Computed values

BFe4Sn2 (I4/mcm) by DFT (r2SCAN) => total magnetic moment per atom 1.45 μ_B/atom
Cu2HfK2Te4 (C2/m) by DFT (r2SCAN) => G-modulus 19 GPa, Young's modulus (Y) 47 GPa
Al3B8CeIn4O24 (R-3) by hybrid DFT (HSE06) => calculated VBM–CBM gap 2.92 eV
TlCa5Ge9O24 (Cm) by hybrid DFT (HSE06) => ΔHf -2.06 eV per atom
Ga8HTi8Zn16 (Pm), without spin polarization by DFT (r2SCAN) => mass density 7.00 g/cm³, crystal binding energy relative to isolated atoms 2.95 eV per atom, D(EF) 0.326 per eV per atom
CaDyScO4 (Pnma) by hybrid DFT (HSE06) (remark: 4f levels left out) => calculated VBM–CBM gap 5.05 eV
As6O24SrTh4 (P1) by hybrid DFT (HSE06) => calculated smallest direct band-gap energy Eg,dir 6.19 eV
AlO6Ti3 (R-3) by DFT (r2SCAN) => ΔHf -3.12 eV per atom
PdPtSi2 (P21/m), (011) surface plane by RPBE (remark: on (011), nearest to Si) => dissociative adsorption barrier of gas-phase H2 (RPBE) 0.52 eV, DFT-RPBE transition state energy for dissociative chemisorption of H2 0.52 eV
AgAl8Bi22O48Y (P1) by r²SCANh => calculated energy gap including spin-orbit interaction 1.80 eV, mass density 7.90 g/cm³, formation energy with respect to competing phases 77 meV atom⁻¹
ClHg2O (P-1) by r²SCAN+rVV10 => bulk modulus 32 GPa
TiOF2·2H2O (P21) by r²SCAN+rVV10 => mass density 2.76 g/cm³, formation energy with respect to competing phases 67 meV atom⁻¹, crystal binding energy relative to isolated atoms 4.45 eV per atom
Th3ZrO8 (Pm-3m) by DFT (r2SCAN) => ΔHf -3.99 eV per atom
C3Ca20O42Si8 (P1) by hybrid DFT (HSE06) => calculated smallest direct band-gap energy Eg,dir 4.92 eV
Al3CoMo2 (P63/mmc) by DFT (r2SCAN) => ΔHf -0.30 eV per atom
Cu3Li (I4/mmm) by DFT (r2SCAN) => volume per atom 11.6 A^3/atom
Sc8Pt24B (Pm-3m) by DFT (r2SCAN) => bulk modulus 218 GPa
AgF6GeNa (P321) by hybrid DFT (HSE06) => calculated smallest direct band-gap energy Eg,dir 4.77 eV, calculated energy gap including spin-orbit interaction 4.65 eV, mass density 3.93 g/cm³, formation energy with respect to competing phases -5 meV atom⁻¹
Ni11O32V8 (P-1) by r²SCAN+U => volume per atom 10.8 A^3/atom
B4MoOs (Pmmn) by DFT (r2SCAN) => ΔHf -0.37 eV per atom
As2CsLaPd5Rb (Cmcm) by DFT (r2SCAN) => calculated VBM–CBM gap 0.00 eV
EuCdZn6Ni8(CN)32 (I-4) by hybrid DFT (HSE06) => calculated VBM–CBM gap 2.20 eV
ordered Ga0.75Al0.25N (Pm) by hybrid DFT (HSE06) => calculated VBM–CBM gap 3.72 eV; vs experimental value: Ga0.75Al0.25N (alloy, amorphous): optical gap 4.1 eV (film, from transmission cutoff near 300 nm, UV-visible transmission)
AlKTe2 (I-42d), (110) surface plane by r²SCAN+rVV10 => IP 5.20 eV